formula; space group; system; theory; remark; result
HCl on the Si-terminated (021) facet of TiSi2 in the C49 structure (axis convention a < c < b); -; -; r2SCAN+rVV10//rev-vdW-DF2; the same calculation in rev-vdW-DF2 missed its lab check; Ead (negative = bound) -0.24 eV
silicon nitride wet-etch step in which H2O cleaves the Si-N bond of the model cluster Si(NHSiH3)F2-NHSiH3 in aqueous solution; -; pure water, 3 explicit water molecules added, via the associative pathway; LC-ωPBE-D3(BJ)/SMD//B3LYP-D4; this method missed its lab check; "ΔGRC relative to isolated reactants (T = 25 °C) 21.1 kJ/mol; G_rel of the 1st TS (forming Si–O bond, 25 °C, zero at separated reactants) 37.6 kJ/mol; ΔG of the first intermediate (adduct) vs. separated reactants at 25 °C 19.5 kJ/mol; ΔG of the second intermediate vs. separated reactants (adduct, 25 °C) 32.6 kJ/mol; relative Gibbs energy of intermediate 3 (adduct, 25 °C, separated reactants = 0) -1.6 kJ/mol; TS4 Gibbs energy ΔG referenced to the separate reactants at 25 °C (Si–N bond rupture) 11.9 kJ/mol"
SiCl3N(CH3)2 adsorbate on a Sc/Si-terminated ScSi(010) slab (bulk axes c < a < b); -; -; rev-vdW-DF2; "this method missed its lab check on binding energies; some starts fell apart, so it may be short-lived"; "harmonic-oscillator adsorption free energy at 10 Pa, 200 °C 0.31 eV; harmonic-oscillator adsorption free energy at 10 Pa, 300 °C 0.57 eV; harmonic-oscillator adsorption free energy at 10 Pa, 400 °C 0.83 eV"
aqueous [Co(C3H4N2)(H2O)5]²⁺; -; "octahedral, quartet, ligand bound by 1 ring N, protonated at ring N; ligand, in any protonation state: imidazole"; ωB97M-V/SMD//B3LYP-D4 with 12 explicit outer waters; -; net IAO charge on the outer-sphere waters 0.48 e
SiO2(101) (α-cristobalite) with a surface hydroxyl density of 4.9 nm⁻² in the form of single silanols; -; "etch step (*CH2)2(*O)SiF + H2O(g) → (*CH2)(*O)SiF(OH) + *CH3 (H2O breaking the Si-C back bond; CH2 in place of two of the site's O neighbours), surface area of 1.63 nm² per cell"; HSE06-D3(BJ)//r2SCAN+rVV10; r2SCAN+rVV10 missed its lab check on barriers; "activation barrier relative to the adsorbed state 2.34 eV; TS energy relative to separated reactants 1.74 eV; reverse activation energy 2.19 eV"
Al in place of one Cu atom 1.2 Å below the Cu(110) surface; -; -; RPBE on rescaled rev-vdW-DF2 geometries; the same calculation in rev-vdW-DF2 missed its lab check on pure metals; "E_f(Al_Cu) with respect to solid Al and Cu -0.70 eV; energy of the impurity at this site relative to the same kind of site 3.7 Å deep (negative means more stable here) -0.04 eV"
Si(100)-(2×1)-H phase with all dimers doubly occupied as H–Si–Si–H; -; "band of the C-H stretch of CH2 bonded to C and N (the higher in wavenumber of 2 such; 2 modes per cell) at the reacting site after the step Si-H* + Hf(NEtMe)4 → Si-Hf(NEtMe)3* + HNEtMe, in-plane cell area of 1.2 nm²"; rev-vdW-DF2; "not checked against measurements; the product may have lower forms"; infrared band strength per cell for out-of-plane polarisation 2.2 km/mol
polar orthorhombic (Pca21) Hf0.5Zr0.5O2 with La on 6.25% of the cation sites and compensating vacancies on 1.56% of the O sites; -; (111) film at -2% biaxial strain, one quasi-random Hf15Zr15La2O63 cell, lowest unconstrained path found for polarization reversal in 32 formula units; HSE06 on r2SCAN+rVV10 geometries; not checked against measurements; polarization reversal barrier 54.5 meV per formula unit
low-density a-InGaZnO4 model with ρ = 5.53 g·cm⁻³; -; "Zn atom (bonded to 4 O; 3.58 Å from the defect) (the higher in coupling of 2 such) at interstitial H (charge +1; as a hydroxyl; nearest metals Ga at 2.3 Å, Zn at 2.6 Å, Zn at 2.9 Å, Zn at 3.6 Å and Zn at 3.6 Å)"; LAK on r2SCAN geometries; "such values missed their lab check; a learned potential made the glass; includes a lasting rearrangement of the glass; the sign means little, as η is near 1"; ⁶⁷Zn NMR quadrupolar coupling parameter C_Q 28.3 MHz
CH3CH2CH adsorbate on Ni(111); -; -; r2SCAN+rVV10//rev-vdW-DF2; the same calculation in rev-vdW-DF2 missed its lab check; ΔE_form (ref. CH4(g) and H2(g)) 2.09 eV
polar orthorhombic Hf0.75Zr0.25O2 (space group 29) with cation-site Sr at 3.12% and compensating O vacancies on 1.56% of the O sublattice; -; zero pressure, one Hf23Zr8SrO63 SQS; r2SCAN+rVV10; not checked against measurements; "lattice parameter a 5.253 Å; lattice parameter b 5.034 Å; cell parameter c 5.076 Å"
CH3CH(OH)CH2NCH2 adsorbate on Ni-terminated δ-Ni2Si(100) (lattice axes b < a < c); -; -; optB88-vdW//rev-vdW-DF2; the same calculation in rev-vdW-DF2 missed its lab check; "Ead (negative = bound) -1.92 eV; ΔE_form (ref. CH4(g), NH3(g), H2O(g), H2(g)) 3.01 eV"
monoclinic HfO2; P21/c; Rh on Hf's site, in the growth that favours it most, with chemical potentials relative to the elements of -0.32 eV for Rh and -8.85 eV for Hf; r2SCAN with HSE06 band edges; not checked against measurements; "defect formation energy at the valence band maximum (q = +2) 0.07 eV; defect formation energy at the valence band maximum (q = +1) 0.59 eV; defect formation energy at the valence band maximum (q = 0) 1.76 eV; defect formation energy at the valence band maximum (q = -1) 3.71 eV; defect formation energy at the valence band maximum (q = -2) 7.84 eV; defect formation energy at the valence band maximum (q = -3) 11.93 eV"
gas-phase dissociative ionization e⁻ + AlMe2I → AlMeI + CH3⁺ + 2 e⁻; -; -; PBE0-D3(BJ)//ωB97X-D3(BJ); not checked against measurements; 0 K thermochemical threshold energy 13.33 eV
H2* + F* -> HF* + H* step on the Mo(110) slab; -; -; optB88-vdW//rev-vdW-DF2; not checked against measurements; reaction energy at infinite separation of the adsorbed species 0.74 eV
substitutional Ni at a top-layer Al site of the Al-terminated Al3Ta(110) surface; -; -; RPBE on rescaled rev-vdW-DF2 geometries; the same calculation in rev-vdW-DF2 missed its lab check on pure metals; "formation energy of substitutional Ni with respect to elemental solid Al and ferromagnetic bulk Ni 0.35 eV; energy of the impurity at this site relative to the same kind of site 5.3 Å deep (negative means more stable here) 0.17 eV"
polar orthorhombic ZrO2 (space group 29) with cation-site Mg at 3.12% and compensating O vacancies on 1.56% of the O sublattice; -; (001)-oriented film at 0% epitaxial strain, biaxial, one Zr31MgO63 special quasirandom structure, uniform switching in which polar layers become spacers and vice versa; r2SCAN+rVV10; -; "transition-state volume per cation 33.94 Å^3; calculated band gap (at the transition state) 4.3 eV"
amorphous Si2N2O; -; reaction Si-N + HF → Si-F + H-N of one molecule with one Si-N bond, at one 1.75 Å bond picked as typical, with the attacked Si bonded to 1 O and 3 N, and the leaving N to 3 Si at angles of 87° and 134° to the bond; PBE0-D3(BJ) on r2SCAN+rVV10 geometries; "barely checked against measurements; a learned potential made the glass; other bonds change too; probably about 0.2 eV too low, to judge by coupled cluster on molecules; the highest of 3 saddles"; "reaction barrier measured from the free molecule and the empty glass 1.57 eV; energy barrier relative to the most stable pre-reaction complex at the bond 2.04 eV"
isolated neutral Sr–I diatomic system; -; lowest state found, a positive value means I is the positive end of the dipole; scalar-relativistic r2SCAN; -; "electric dipole moment at an internuclear distance of 2.4 Å -3.15 D; electric dipole moment at an internuclear distance of 2.6 Å -3.62 D"
Ga vacancy with added 3 H near the interface of amorphous Al2O3 on amorphous InGa3Zn2O8; -; 2.2 Å deep in a-InGa3Zn2O8, measured from interface 1; TASK; "one site in one model; one charge is only metastable; includes a wider rearrangement of the stack; the same calculation in HSE06 missed its lab check"; E(+1/0) − EV, with EV of amorphous InGa3Zn2O8 -1.35 eV
free-standing (001) slab of polar orthorhombic (Pca21) ZrO2 with 6 cation layers; -; NH-for-O substitution on both sides, 2 per side per 27 Å² cell, polar c-axis, sides named by the as-cut polarization direction; PBEsol on r2SCAN+rVV10 geometries; "not checked against measurements; the film left that phase as it relaxed, and what it became depends on the search; sensitive to the arrangement of H"; vacuum level on the side the polarization points toward minus that on the opposite side 0.00 eV
4H-silicon carbide; -; Ti_Si–Vac_C complex, 4H polytype, charge -1, spin 1/2, on the hexagonal site of C and the quasi-cubic site of Si, about Cs symmetry, nucleus: C with 4 Si at 1.88 to 1.90 Å, 6.33 Å from the atom with the most spin, mean of 2 alike; r2SCAN on HSE06 geometries; -; Voronoi atomic spin population ρ 0.010 electrons
gaseous Mo(N(SiH3)2)(N(CH3)2)3; -; -; ωB97M-V//ωB97X-D3(BJ); -; ground-state spin multiplicity 1
the aqueous cleavage of the Si-N bond of Si(NH2)3-NHSi(OH)3 (a cluster model of silicon nitride) by acid hydrolysis with H3O⁺; -; 3 further explicit waters, etchant at 1 mol/L, associative path; ωB97M-V/SMD//B3LYP-D4; "this method missed its lab check; probably overstates the barrier, as another protonated group would leave first; ωB97M-V's Si-N barriers are far below those from measured etch rates"; "contribution of the gas-phase electronic energy to Δ‡G at T = 25 °C 100.9 kJ/mol; continuum solvation component of the Gibbs free energy barrier at 25 °C -23.5 kJ/mol; ZPE part of the Gibbs barrier (25 °C) -10.4 kJ/mol; ΔH‡_thermal (25 °C, excl. ZPE) -3.7 kJ/mol; ΔG‡ − ΔH‡ at 25 °C (entropic term, −TΔS‡) 6.9 kJ/mol"